Calculated properties

| Compound | Case | Functional | Remark | Ground-state Si partial charge from intrinsic atomic orbitals [e] |
|---|---|---|---|---|
| SiO₂/Si₀.₅Ge₀.₅(001) strained to Si | Si atom (bonded to 1 H at 1.46 Å and 3 O at 1.62 to 1.64 Å; bonded to the added H; 2.0 Å into the amorphous SiO2 from the interface) at interstitial H (charge 0; spin moment 1 μB; 1.8 Å into the amorphous SiO2 from the interface) in a stack | HSE06 | one small model of the interface; the alloy is an ordered stand-in | 1.59 |
| nitrided 4H-SiC/SiO₂ stack with (0001) and (000-1) interfaces | Si atom (bonded to 1 H at 1.47 Å, 2 O at 1.63 to 1.64 Å and 1 N at 1.72 Å; bonded to the added H; 1.8 Å into the amorphous SiO2 from the interface at the Si face (0001) of 4H-SiC) at an O vacancy with added H (charge -1; 1.6 Å into the amorphous SiO2 from the interface at the Si face (0001) of 4H-SiC) in a stack | HSE06 | one small model of the interface; a lower structure may be missing | 1.46 |
| SiO₂-covered Si(110) | Si atom (bonded to 1 H at 1.59 Å and 3 Si at 2.34 Å; bonded to the added H; 9.0 Å into the Si from the interface) at interstitial H (charge +1; 7.8 Å into the Si from the interface) in a stack | HSE06 | one small model of the interface | 0.22 |
| HfO₂/SiO₂/Si(001) | Si atom (bonded to 1 O at 1.61 Å and 2 Si at 2.29 Å; 0.0 Å from the defect's centre; 1.0 Å into the Si from the Si/SiO2 interface at the channel's upper face) at a Si dangling bond (backed by two Si and one O) (charge +1; 1.0 Å into the Si from the Si/SiO2 interface at the channel's upper face) in a stack | HSE06 | one small model of the interface | 0.85 |